Calculated properties

Yb2HfTa2C5 (P2/m), temperature: 1600 / PET-OMat corrected by r²SCAN, by classical dynamics at 300 K / linear thermal expansion coefficient at 300 K from molecular dynamics with a DFT-corrected potential 8.8 ×10⁻⁶ K⁻¹